DFT results

| Formula | Space group | Case | Method | Remark | DOS near E_F (about ±0.4 eV) [states/eV per atom] |
|---|---|---|---|---|---|
| cubic TiMo2 | Fd-3m | - | LDA | - | 0.720 |
| cubic NbV4In | F-43m | neutral In vacancy, supercell of 24 atoms | r²SCAN | doubtful: the average over energy may be far from the value at the Fermi level itself, and can even change the other way | 1.185 |